compound & space group & case & method & result \\
\hline
PdK$_2$H$_6$ & Fm-3m, no. 225 & - & PBEsol & mean atomic volume 14.7 A^3/atom \\
AlMoTi$_2$ & Fm-3m, no. 225 & - & r2SCAN & cell parameter a 6.340 Å; crystallographic density D$_x$ 5.701 g/cm³; ⟨d$_{NN}$⟩ 2.745 Å \\
BiCoTe & Pmn2$_1$, no. 31 & - & mBEEF & mean atomic volume 21.6 A^3/atom \\
ZrPdNiGe & F-43m & - & HSEsol & lowest zone-center optical phonon frequency (negative if imaginary) 77.78 cm^-1 \\
RhLa$_2$Te & R-3m, no. 166 & - & PBEsol & computed bandgap energy 0.00 eV \\
Ag$_2$Au$_4$Y & I4/mmm, no. 139 & - & r²SCAN+SOC & enthalpy of formation -0.43 eV atom⁻¹ \\
V$_{10}$ScZr & C2/m, no. 12 & - & MS1 & electronic DOS in a window of about ±0.4 eV centered on the Fermi energy 1.533 states/eV per atom \\
InPt$_2$Sc & P4/mmm, no. 123 & - & PBEsol & elastic stiffness constant C$_{33}$ 255.4 GPa; elastic stiffness constant C$_{44}$ 60.59 GPa; free-carrier plasma energy averaged over all directions 5.013 eV; ω$_p$ (basal plane) 6.019 eV; Drude plasma frequency for light polarized along c 1.717 eV; orientation-averaged ρλ product 12.82 10⁻¹⁶ Ω m² \\
ceria (CeO$_2$) & Fm-3m, no. 225 & biaxial ε$_∥$ = +1%, (001) plane & r2SCAN & strain energy 2.848 meV atom⁻¹; average in-plane normal stress (+ tensile, − compressive) 3.966 GPa \\
LaPdSiN & P4/nmm & - & PET-OMat-S (machine-learned potential) & enthalpy of formation -1.18 eV atom⁻¹ \\
Sc$_4$PSe$_3$ & Pm-3m, no. 221 & biaxial ε$_∥$ = +1%, (111) plane & WC & mean atomic volume 19.4 A^3/atom \\
Ag$_4$PdCa & F-43m, no. 216 & +1% biaxial strain in (111), no Poisson relaxation & PBEsol & lowest zone-center optical phonon frequency (negative if imaginary) 34.70 cm^-1 \\
PtV$_3$Hf$_2$ & R-3m, no. 166 & - & PBEsol & enthalpy of formation -0.46 eV atom⁻¹ \\
LiBeP & F-43m & - & TASK & m$_h$* (harmonic average over directions) 0.288 m_e \\
Ni$_2$B & P-62m, no. 189 & - & MACE-MPA-0 (machine-learned potential) & lowest zone-center optical phonon frequency (negative if imaginary) 52.76 cm^-1 \\
Ca$_3$SeTe$_2$ & P-3m1, no. 164 & - & PBE0 & computed bandgap energy 2.96 eV \\